First-principles data

[a calculation of effective masses (r²SCAN on HSE06's structure, without spin-orbit coupling)] AlSiCN in Pmn2₁: electron effective mass for density of states calculations = 1.13 mₑ, hole DOS mass = 1.06 mₑ, mean hole effective mass mh* = 0.66 mₑ, minimum energy separation to the next conduction band for states near the CBM = 0.00 eV, minimum directional electron effective mass = 0.34 mₑ, effective electron mass mn* in the direction of largest mass = 0.73 mₑ
[r²SCAN] CdBeSe₂ in Pna2₁: enthalpy of formation = -0.8 eV/atom
[r²SCAN with independent particles and HSE06's gap] CsMgH₃ in R3̄m: νd = 23.7, spread of the absorption onset energy E_onset between polarisations = 0.66 eV, independent-particle electronic dielectric constant = 3.29, photovoltaic efficiency limit for an absorber thickness of 500 nm = 0.0 %, absorption coefficient at 589 nm = 0.00 per μm
[r²SCAN+D4] CuHg₂BS₄ in I4̄2m: density = 6.52 g/cc, formation energy with respect to competing phases = 80 meV atom⁻¹
[time-dependent r²SCAN] MnPtAl in P6₃/mmc: TDDFT principal electron energy-loss peak position = 21.3 eV
[HSEsol] stannite Cu2ZnSiTe4 in I-42m: enthalpy of formation = -0.3 eV/atom
[r²SCANh] Ca₃Pb₂O₇ in Cmc2₁: atomic volume = 14 A^3/atom
[r²SCAN] Ac₂Hg₅ in Cmcm: atomic volume = 28 A^3/atom
[r²SCAN] Zr₃NbC₄ in Pm3̄m, spin-orbit: if heavy: r2SCAN square-wire resistivity ρ (w = 8 nm, T = 300 K, any SOC correction included) = 33.1 μΩ cm
[r²SCAN] NaGe₂N₃ in Cmc2₁: G-modulus = 86 GPa, Young's modulus = 216 GPa
[phonons at Γ and the response to a field (r²SCAN+rVV10)] Li₂InAlTe₄ in I4̄: low-frequency dielectric constant used as input to AMSET = 8.4, effective phonon energy for polar optical scattering = 26 meV
[r²SCAN] GaAlN2 in P3m1: largest principal value of the r2SCAN BTE lattice thermal conductivity tensor at 300 K = 213.18 W/mK
[HSE06] Sn₃GeO₈ in Immm: calculated min. direct gap = 2.95 eV
[r²SCAN] Lu₄HfN₄ in I4/m: enthalpy of formation = -1.8 eV/atom
[r²SCAN] Ta₄CN₃ in Pm3̄m: density = 15.04 g/cc, formation energy with respect to competing phases = 284 meV atom⁻¹, atomization energy per atom = 7.63 eV/atom, density of states at the Fermi energy = 0.39 per eV per atom
[G₀W₀@r²SCAN (with r²SCAN's spin-orbit coupling added)] SrSb2O(BO3)2 in P63/m: calculated minimum direct band gap (G0W0+SOC) = 4.83 eV, calculated Eg,dir − Eg (G0W0+SOC) = 0.04 eV
[r²SCAN] BaTb2Te4 in Pnma: r2SCAN-calculated ε_inf = 7.56
[isotropic Eliashberg theory in r²SCAN] YSc₂Pd₃ in P4/mmm: superconducting critical temperature Tc from the isotropic Eliashberg equations = 0.0 K
[r²SCAN] Sr₂Ag₃ in Cmcm: r2SCAN square-wire resistivity ρ (w = 8 nm, T = 300 K, any SOC correction included) = 27.6 μΩ cm, r2SCAN Drude scattering time τ of electrons at 300 K, including any SOC correction = 16.8 fs, phonon contribution to the resistivity at 77 K from Ziman's formula with the r2SCAN functional and any spin-orbit coupling (SOC) correction = 3.70 μΩ cm, ħω_p (r2SCAN, incl. any SOC correction) = 4.21 eV, (1/ρ)(dρ/dT) of the phonon-limited resistivity at 300 K in r2SCAN with any SOC correction = 0.340 % per K, r2SCAN electrical resistivity anisotropy ratio (max/min, including any SOC correction) = 1.84
[rev-vdW-DF2] Nb2N in P-3m1: density = 8.11 g/cc, formation energy with respect to competing phases = 127 meV atom⁻¹, density of states at the Fermi energy = 0.40 per eV per atom; vs measured: Nb2N (hexagonal close-packed, P63/mmc): density = 8.08 g/cm³ (pycnometry)
[r²SCAN] Zr₂TaC₃ in I4/mmm: density = 8.96 g/cc, formation energy with respect to competing phases = 30 meV atom⁻¹, atomization energy per atom = 7.94 eV/atom, density of states at the Fermi energy = 0.21 per eV per atom
[r²SCAN] NbMo₄(0001) in R3̄m: specific surface energy = 3.1 J/m2
[r²SCAN] Y₄GeTe₃ in Cmmm: bulk modulus B = 64 GPa
[r²SCAN] FeAl4Si in I4/mcm, (110) surface, no spin: E_vac − EF = 4.3 eV
[r²SCAN] Fe4Pt5 in I4/mmm (remark: the magnetic order is undecided): net magnetization = 1.7 μ_B/atom
[r²SCANh] melilite-type Er₂Be₂GeO₇ (remark: 4f moments left out): net magnetization = 0.0 μ_B/atom
[r²SCAN] FeTa2O6 in P42/mnm: Λ at κ_cum/κL = 0.5 (r2SCAN phonon BTE, 300 K) = 21.5 nm, Γ_4ph/Γ_total of heat-carrying phonons at 300 K (r2SCAN, BTE) = 10.0 %
[r²SCAN] Na₃Ta₁₂O₃₁ in Pm: minimum plasma frequency over polarization directions = 0.00 eV, median-to-maximum ratio of the plasma frequencies along the three principal axes = 0.00, integrated solar absorptance A_sol of an optically flat surface = 84 %, visible light transmittance of a film 10 nm thick = 94 %, Q_LSP (−ε′/ε″) at 633 nm = 0.00, reflectance at 633 nm = 14 %
[r²SCANh] Cu₂CdSiSe₄ in I4̄2m: electronic dielectric constant = 7.40, lowest optical phonon frequency at Γ = 48 1/cm, maximum zone-center phonon frequency with LO-TO splitting = 435 1/cm
[the Boltzmann equation for a metal (on r²SCAN's electron-phonon coupling, with PBEsol's spin-orbit correction)] W₂AlB₂ in P4/mbm: r2SCAN electron mean free path at 300 K, including any spin-orbit correction = 8.6 nm, phonon-limited electrical resistivity at 300 K (r2SCAN, including any spin-orbit correction) = 16.41 μΩ cm, r2SCAN square-wire resistivity ρ (w = 8 nm, T = 300 K, any SOC correction included) = 19.0 μΩ cm, τ_Drude(300 K) = 14.8 fs, r2SCAN electrical resistivity anisotropy ratio (max/min, including any SOC correction) = 2.49, phonon-limited resistivity at 300 K along the most conductive direction (r2SCAN, with any spin-orbit correction) = 9.86 μΩ cm
[PBEsol] half-Heusler MgNiSb, wavelength: 555, thickness: 200: minimum plasma frequency over polarization directions = 5.90 eV, median-to-maximum ratio of the plasma frequencies along the three principal axes = 1, reflectance at 555 nm = 22 %, Q_LSP (−ε′/ε″) at 555 nm = 0.00, color coordinate L* = 56.9, red–green coordinate a* = 12
[r²SCAN] LiMg₆(112̄0) in R3̄: specific surface energy = 0.7 J/m2